* amorphous SiO₂ with 4.1 OH/nm², band of the skeletal bend at CH bonded to two C and Ru (mixed with the bend of CH bonded to two C and Ru; skeletal bend at Ru bonded to five C and two O; one mode per cell) at the reacting site before the step O-H* + O-Ru(EtCp)* → (O)2Ru* + EtCpH (earlier: Ru(EtCp)(dmpd) binds at O-H and loses dmpd as Hdmpd; dmpd = 2,4-dimethylpentadienyl), slab model with a cell area of 1.5 nm²: r2SCAN+rVV10 (remark: such values missed their lab check in r2SCAN+rVV10; one small patch, and a learned potential made the glass) harmonic wavenumber 830 cm-1
* hydroxylated monoclinic HfO₂(1̄11) with terminal and bridging OH densities of 2.3 and 2.3 nm⁻² respectively, band of the bend of OH bonded to two Hf (the 4th highest in wavenumber of 7 such; one mode per cell) at the reacting site before the step O-H* + O-Hf(OH)3* → (O)2Hf(OH)2* + H2O (earlier: HfCl4 binds at O-H and loses Cl as HCl, then H2O replaces the grafted group's Cl with OH, releasing HCl (three times)), slab model with a cell area of 1.3 nm²: rev-vdW-DF2 (remark: such values missed their lab check in r2SCAN+rVV10) harmonic wavenumber 738 cm-1
* amorphous InGaZnO₄ with 6.9 OH/nm², band of the O-H stretch of weakly hydrogen-bonded OH bonded to Ga (one mode per cell) at the reacting site before the step O-H* + Si(OEt)4 → O-Si(OEt)3* + EtOH, slab model with a cell area of 1.2 nm²: GGA-PBEsol (remark: such values missed their lab check in r2SCAN+rVV10; one small patch, and a learned potential made the glass) harmonic wavenumber 3478 cm-1
* otherwise H-saturated Si(110) surface, band of the scissor of AsH2 bonded to Ge (one mode per cell) at the reacting site after the step AsH3(g) → AsH2* + H* (at two bonded surface atoms (bare Ge and bare Ge)), slab model with a cell area of 1.3 nm²: GGA-PBEsol (remark: the product may have lower forms) harmonic wavenumber 923 cm-1
* Ir(111) (clean), band of the Ir-H stretch of IrH bonded to 9 Ir and Si (one mode per cell) at the reacting site after the step SiH3* → SiH2* + H* (earlier: SiH4 dissociates at its bond to H), slab model with a cell area of 1.0 nm²: GGA-PBEsol (remark: such values missed their lab check in r2SCAN+rVV10; one H had left the Si atom beforehand, which the equation doesn't show; the product may have lower forms) harmonic wavenumber 2113 cm-1
* Mo(110) (clean), band of the rock of CH3 bonded to Si (mixed with the rock of CH3 bonded to Mo and Si; the higher in wavenumber of 2 such; one mode per cell) at the reacting site before the step F* + SiMe3* → SiMe3F (earlier: SiMe3F dissociates at its bond to F), slab model with a cell area of 1.1 nm²: r2SCAN+rVV10 (remark: such values missed their lab check in r2SCAN+rVV10) harmonic wavenumber 820 cm-1, harmonic wavenumber with D in place of H 658 cm-1
* β-phase Si₃N₄ (0001) surface with areal densities of 6.0 NH₂/nm² and 6.0 NH/nm², band of the Mo-N stretch of N bonded to Mo and Si (mixed with the twist of NH2 bonded to two Si; Si-N stretch of N bonded to Mo and Si; one mode per cell) at the reacting site after the step N-H* + MoCl5 → N-MoCl4* + HCl, slab model with a cell area of 1.5 nm²: r2SCAN+rVV10 (remark: such values missed their lab check in r2SCAN+rVV10; other bonds also changed, which the equation doesn't show; the product may have lower forms) harmonic wavenumber 1091 cm-1
* hydroxylated α-Al₂O₃(0001) (15.3 bridging OH/nm²), band of the O-H stretch of OH bonded to two Al (the higher in wavenumber of 2 such; 3 modes per cell) at the reacting site before the step O-H* + Si(nPr)Cl3 → O-Si(nPr)Cl2* + HCl, slab model with a cell area of 1.4 nm²: r2SCAN+rVV10 (remark: such values missed their lab check in r2SCAN+rVV10) harmonic wavenumber (intensity-weighted mean) 3865 cm-1, anharmonic wavenumber (Morse estimate) 3678 cm-1, harmonic wavenumber with D in place of H 2813 cm-1